Calculated properties

RPBE run on Mo at the (10-12)[1-210] symmetric tilt grain boundary in hcp Ru, 1.46 solute atoms per nm² (remark: the same calculation in r2SCAN missed its lab check) finished: minimum segregation energy over all sites, relative to the most stable bulk Ru site (negative if bound) = -0.23 eV